methylated amorphous SiO2 with 2.8 Si-CH3/nm² and 1.4 OH/nm² (model of SiOCH), reaction O-H* + Mn(iPr-amd)2 → O-Mn(iPr-amd)* + HiPr-amd (Mn(iPr-amd)2 = bis(N,N'-diisopropylacetamidinato)manganese), surface cell area 1.45 nm², p = 10 Pa by transition-state theory on r²SCAN+rVV10 (remark: this method missed its lab check on sticking probabilities; an upper limit; no saddle was found; one patch of a glass that a learned potential made; the slab may have a lower form) → lg(r_net / s⁻¹) per site, competing pathways excluded, T = 150 °C 4.1, lg(r_net / s⁻¹) per site, competing pathways excluded, T = 250 °C 4.1, lg(r_net / s⁻¹) per site, competing pathways excluded, T = 350 °C 4.0, lg(r_net / s⁻¹) per site, competing pathways excluded, T = 450 °C 4.0
clean (100) surface of TiN, reaction Mo(CO)6 → Mo(CO)5* + CO* at a full inhibitor layer of pyridine (bound by pyridine → C5H4N* + ½ H2; 4.5 per nm²), less one molecule per cell,, surface cell area 1.78 nm², p = 10 Pa by transition-state theory on r²SCAN+rVV10 (remark: not checked against measurements; its electronic state is in doubt; the product can fall back, so it assumes a further step that takes 1 s; with estimated vibrations) → lg(r_net / s⁻¹) per site, competing pathways excluded, T = 150 °C -12.7, lg(r_net / s⁻¹) per site, competing pathways excluded, T = 250 °C -13.3, lg(r_net / s⁻¹) per site, competing pathways excluded, T = 350 °C -13.7
wurtzite CoO(0001) with 5.7 bridging OH per nm² (a model of cobalt's native oxide), reaction O-[C6H11]* + MoCl5 → O-MoCl4* + [C6H11]Cl* at a full inhibitor layer of 3-hexyne (bound by hexyne + H* → C6H11*; 2.8 per nm²), 1.40 nm² cell, gas at 10 Pa by transition-state theory on optB88-vdW//r²SCAN+rVV10 (remark: not checked against measurements; a higher saddle may lie on the way; a product has no bond to the surface, and might desorb; a surface atom is drawn up, over an unknown barrier; an unconfirmed saddle; its electronic state is in doubt; other bonds change too; the adsorbed precursor is ionized, so this holds only at about one per cell; this method nearly closes the oxide's gap; with estimated vibrations) → lg(r_net / s⁻¹) per site, competing pathways excluded, T = 250 °C -15.4, lg(r_net / s⁻¹) per site, competing pathways excluded, T = 400 °C -12.1, lg(r_net / s⁻¹) per site, competing pathways excluded, T = 550 °C -10.0
bare Cu(111), reaction CoCp(CO)2 → Co(CO)2* + C5H5* (CoCp(CO)2 = dicarbonyl(cyclopentadienyl)cobalt) at a full inhibitor layer of butanethiol (bound by BuSH → C4H9S* + ½ H2; 6.1 per nm²), 1.48 nm² cell, gas at 10 Pa by transition-state theory on rev-vdW-DF2//r²SCAN+rVV10 (remark: not checked against measurements; a structure isn't fully relaxed; from a constrained structure, not a true saddle; the final products' energy is unknown; the inhibitors move aside, over an unknown barrier; with estimated vibrations) → lg(r_net / s⁻¹) per site, competing pathways excluded, T = 150 °C -75.1, lg(r_net / s⁻¹) per site, competing pathways excluded, T = 250 °C -60.9, lg(r_net / s⁻¹) per site, competing pathways excluded, T = 350 °C -51.2
a-Ta2O5 with a surface OH coverage of 4.7 per nm², reaction [C2H3O2]* + MoCl5 → Cl* + [C2H3O2]MoCl4* at a full inhibitor layer of acetic acid (bound by AcOH + OH* → C2H3O2* + H2O; 3.9 per nm²), surface cell area 1.27 nm², p = 10 Pa by transition-state theory on r²SCAN+rVV10 (remark: not checked against measurements; from a constrained structure, not a true saddle; in the adsorbed product the ligand only bridges to the surface; one patch of a glass that a learned potential made; other bonds change too; the product can fall back, so it assumes a further step that takes 1 s; the slab has a lower form; with estimated vibrations) → lg(r_net / s⁻¹) per site, competing pathways excluded, T = 250 °C 0.5, lg(r_net / s⁻¹) per site, competing pathways excluded, T = 400 °C -2.5
amorphous MoO3 with 4.1 OH per nm² (a model of molybdenum's native oxide), reaction [C5H4N]H* + Ru(EtCp)2 → [C5H4N]Ru(EtCp)* + EtCpH (Ru(EtCp)2 = bis(ethylcyclopentadienyl)ruthenium) at a full inhibitor layer of pyridine (bound by pyridine → C5H4N* + H*; 2.0 per nm²), 1.46 nm² cell, gas at 10 Pa by transition-state theory on rev-vdW-DF2//r²SCAN+rVV10 (remark: not checked against measurements; a structure isn't fully relaxed; from a constrained structure, not a true saddle; its electronic state is in doubt; one patch of a glass that a learned potential made; the separated products may be too high; with estimated vibrations) → lg(r_net / s⁻¹) per site, competing pathways excluded, T = 150 °C -26.2, lg(r_net / s⁻¹) per site, competing pathways excluded, T = 250 °C -21.3, lg(r_net / s⁻¹) per site, competing pathways excluded, T = 350 °C -17.9
clean W(110), reaction [C3H2N2]H* + HfCl4 → [C3H2N2]HfCl3* + HCl at a full inhibitor layer of imidazole (bound by imidazole → C3H3N2* + ½ H2; 6.1 per nm²), surface cell area 1.48 nm², p = 10 Pa by transition-state theory on optB88-vdW//r²SCAN+rVV10 (remark: not checked against measurements; with estimated vibrations) → lg(r_net / s⁻¹) per site, competing pathways excluded, T = 150 °C -15.6, lg(r_net / s⁻¹) per site, competing pathways excluded, T = 250 °C -12.9, lg(r_net / s⁻¹) per site, competing pathways excluded, T = 350 °C -11.0
aminated monoclinic HfO2(001), with 3.8 bridging NH2 and 3.8 bridging OH per nm², reaction N-H* + Ru(tmm)(CO)3 → N-Ru(CO)3(tmm·H)* (Ru(tmm)(CO)3 = tricarbonyl(trimethylenemethane)ruthenium), 1.06 nm² cell, gas at 10 Pa by transition-state theory on HSE06-D3(BJ)//r²SCAN+rVV10 (remark: r2SCAN+rVV10 missed its lab check on sticking probabilities; a lower, reacted state exists; the product can fall back, so it assumes a further step that takes 1 s; the slab has a lower form; with estimated vibrations) → lg(r_net / s⁻¹) per site, competing pathways excluded, T = 150 °C -14.0, lg(r_net / s⁻¹) per site, competing pathways excluded, T = 250 °C -13.7, lg(r_net / s⁻¹) per site, competing pathways excluded, T = 350 °C -13.6, lg(r_net / s⁻¹) per site, competing pathways excluded, T = 450 °C -13.5
bare Ru(0001), reaction [C2H3O2]* + HfCp2Me2 → Me* + [C2H3O2]Hf(C5H5)2Me* (HfCp2Me2 = bis(cyclopentadienyl)dimethylhafnium) at a full inhibitor layer of acetic acid (bound by AcOH → C2H3O2* + ½ H2; 7.6 per nm²), less one molecule per cell,, 1.57 nm² cell, gas at 10 Pa by transition-state theory on rev-vdW-DF2//r²SCAN+rVV10 (remark: not checked against measurements; a product has no bond to the surface, and might desorb; an unconfirmed saddle; with estimated vibrations) → lg(r_net / s⁻¹) per site, competing pathways excluded, T = 150 °C -22.5, lg(r_net / s⁻¹) per site, competing pathways excluded, T = 250 °C -18.9, lg(r_net / s⁻¹) per site, competing pathways excluded, T = 350 °C -16.4
Si0.5Ge0.5(100), with OH on each dimer's Si and H on its Ge, on alternate sides of the row, reaction MoCl5 → MoCl4* + Cl* (opening one of the surface's Si-Ge bonds), 1.22 nm² cell, gas at 10 Pa by transition-state theory on rev-vdW-DF2//r²SCAN+rVV10 (remark: this method missed its lab check on sticking probabilities; one random arrangement of the alloy; the product can fall back, so it assumes a further step that takes 1 s; with estimated vibrations) → lg(r_net / s⁻¹) per site, competing pathways excluded, T = 150 °C 0.0, lg(r_net / s⁻¹) per site, competing pathways excluded, T = 250 °C 1.9, lg(r_net / s⁻¹) per site, competing pathways excluded, T = 350 °C 0.7, lg(r_net / s⁻¹) per site, competing pathways excluded, T = 450 °C -1.4
NH2/H-terminated Si(100)-(2×1) (one of each per dimer, all NH2 on the same side of the dimer row), reaction Si-H* + MoOCl4 → Si-(MoOCl4·H)*, surface cell area 1.18 nm², p = 10 Pa by transition-state theory on optB88-vdW//r²SCAN+rVV10 (remark: r2SCAN+rVV10 missed its lab check on sticking probabilities; an electron probably moves on adsorption; the product can fall back, so it assumes a further step that takes 1 s; with estimated vibrations) → lg(r_net / s⁻¹) per site, competing pathways excluded, T = 150 °C -7.1, lg(r_net / s⁻¹) per site, competing pathways excluded, T = 250 °C -6.2, lg(r_net / s⁻¹) per site, competing pathways excluded, T = 350 °C -7.0, lg(r_net / s⁻¹) per site, competing pathways excluded, T = 450 °C -8.1
clean (110) surface of NiAl, reaction [C6H6N]* + Ru(EtCp)2 → EtCp* + [C6H6N]Ru(EtCp) (Ru(EtCp)2 = bis(ethylcyclopentadienyl)ruthenium) at a full inhibitor layer of aniline (bound by aniline → C6H6N* + ½ H2; 4.3 per nm²), surface cell area 0.92 nm², p = 10 Pa by transition-state theory on rev-vdW-DF2//r²SCAN+rVV10 (remark: not checked against measurements; a structure isn't fully relaxed; a surface atom is drawn up, over an unknown barrier; from a constrained structure, not a true saddle; the final products' energy is unknown; with estimated vibrations) → lg(r_net / s⁻¹) per site, competing pathways excluded, T = 150 °C -54.7, lg(r_net / s⁻¹) per site, competing pathways excluded, T = 250 °C -44.3, lg(r_net / s⁻¹) per site, competing pathways excluded, T = 350 °C -37.2
a-Al2O3 with a surface OH coverage of 7.2 per nm², reaction O-H* + InMe3 → O-InMe2* + CH4 (InMe3 = trimethylindium) at a full inhibitor layer of (dimethylamino)trimethylsilane (bound by SiMe3(NMe2) + H* → SiC3H9* + C2H7N; 2.7 per nm²), less one molecule per cell,, surface cell area 1.11 nm², p = 10 Pa by transition-state theory on optB88-vdW//r²SCAN+rVV10 (remark: not checked against measurements; one patch of a glass that a learned potential made; the slab has a lower form; with estimated vibrations) → lg(r_net / s⁻¹) per site, competing pathways excluded, T = 150 °C 3.1, lg(r_net / s⁻¹) per site, competing pathways excluded, T = 250 °C 2.4, lg(r_net / s⁻¹) per site, competing pathways excluded, T = 350 °C 1.6
a-Si3N4 with 4.3 NH2/nm² and 4.3 NH/nm², reaction C9H22NO3Si* → C9H20O3Si + NH2* at a full inhibitor layer of (3-aminopropyl)triethoxysilane (bound by APTES → SiC9H22NO3* + H*; 1.7 per nm²), in-plane cell area 1.16 nm² by transition-state theory on ωB97M-V//r²SCAN+rVV10 (remark: r2SCAN+rVV10 missed its lab check on layers' densities and losses; its edge-sharing tetrahedra may be unusually reactive; one patch of a glass that a learned potential made; the slab has a lower form) → lg(r_net / s⁻¹) per site, competing pathways excluded, T = 150 °C -21.9, lg(r_net / s⁻¹) per site, competing pathways excluded, T = 250 °C -15.4, lg(r_net / s⁻¹) per site, competing pathways excluded, T = 350 °C -10.9, lg(r_net / s⁻¹) per site, competing pathways excluded, T = 450 °C -7.6
OH-terminated a-WO3 (4.1 OH/nm²) as a model for tungsten native oxide, reaction C4H10O3P* + H* → BuPO3H2 at a full inhibitor layer of butylphosphonic acid (bound by BuPO3H2 + OH* → PC4H10O3* + H2O; 1.4 per nm²), in-plane cell area 1.46 nm² by transition-state theory on optB88-vdW//r²SCAN+rVV10 (remark: r2SCAN+rVV10 missed its lab check on layers' densities and losses; one patch of a glass that a learned potential made; the reference surface relaxed to a lower form) → lg(r_net / s⁻¹) per site, competing pathways excluded, T = 150 °C -9.7, lg(r_net / s⁻¹) per site, competing pathways excluded, T = 250 °C -3.9, lg(r_net / s⁻¹) per site, competing pathways excluded, T = 350 °C 0.1, lg(r_net / s⁻¹) per site, competing pathways excluded, T = 450 °C 2.9
hydroxylated (0001) face of hexagonal wurtzite ZnO with OH in bridging positions at 5.6 groups per nm², reaction O-[C3H9Si]* + MoO2Cl2 → O-MoOCl2(O[C3H9Si])* at a full inhibitor layer of (dimethylamino)trimethylsilane (bound by SiMe3(NMe2) + H* → SiC3H9* + C2H7N; 2.8 per nm²), less one molecule per cell,, surface cell area 1.44 nm², p = 10 Pa by transition-state theory on rev-vdW-DF2//r²SCAN+rVV10 (remark: not checked against measurements; an unconfirmed saddle; other bonds change too; the polar slab has an unscreened field; the product can fall back, so it assumes a further step that takes 1 s; with estimated vibrations) → lg(r_net / s⁻¹) per site, competing pathways excluded, T = 250 °C -8.2, lg(r_net / s⁻¹) per site, competing pathways excluded, T = 400 °C -4.1, lg(r_net / s⁻¹) per site, competing pathways excluded, T = 550 °C -5.4
Mo(110), with half a layer of O in threefold hollows (2×1), reaction Ru(tmm)(CO)3 → C7H5O3Ru* + H* (by C-H scission, on the surface's metal atoms; Ru(tmm)(CO)3 = tricarbonyl(trimethylenemethane)ruthenium), 1.12 nm² cell, gas at 10 Pa by transition-state theory on rev-vdW-DF2//r²SCAN+rVV10 (remark: this method missed its lab check on sticking probabilities; a lower, reacted state exists; assumes that the H is carried off; the saddle may be that of another motion) → lg(r_net / s⁻¹) per site, competing pathways excluded, T = 150 °C -3.9, lg(r_net / s⁻¹) per site, competing pathways excluded, T = 250 °C -3.3, lg(r_net / s⁻¹) per site, competing pathways excluded, T = 350 °C -2.9, lg(r_net / s⁻¹) per site, competing pathways excluded, T = 450 °C -2.6
hexagonal-phase La2O3(0001) hydroxylated to 10.0 OH groups/nm², reaction [C4H9S]* + Hf(NMe2)4 → NMe2* + [C4H9S]Hf(NMe2)3 (Hf(NMe2)4 = tetrakis(dimethylamido)hafnium) at a full inhibitor layer of butanethiol (bound by BuSH + OH* → C4H9S* + H2O; 5.8 per nm²), less one molecule per cell,, surface cell area 1.20 nm², p = 10 Pa by transition-state theory on ωB97M-V//r²SCAN+rVV10 (remark: not checked against measurements; from a constrained structure, not a true saddle; other bonds change too; the final products' energy is unknown; the slab has a lower form; the surface has many forms, and lower ones may exist; with estimated vibrations) → lg(r_net / s⁻¹) per site, competing pathways excluded, T = 150 °C -45.8, lg(r_net / s⁻¹) per site, competing pathways excluded, T = 250 °C -38.6, lg(r_net / s⁻¹) per site, competing pathways excluded, T = 350 °C -33.7
bare TiC(100), reaction [C4H9S]* + Hf(NMe2)4 → NMe2* + [C4H9S]Hf(NMe2)3 (Hf(NMe2)4 = tetrakis(dimethylamido)hafnium) at a full inhibitor layer of butanethiol (bound by BuSH → C4H9S* + H*; 2.5 per nm²), less one molecule per cell,, 1.21 nm² cell, gas at 10 Pa by transition-state theory on r²SCAN+rVV10 (remark: not checked against measurements; crowded by its periodic images; from a constrained structure, not a true saddle; the separated products may be too high; with estimated vibrations) → lg(r_net / s⁻¹) per site, competing pathways excluded, T = 150 °C -13.5, lg(r_net / s⁻¹) per site, competing pathways excluded, T = 250 °C -6.9, lg(r_net / s⁻¹) per site, competing pathways excluded, T = 350 °C -4.0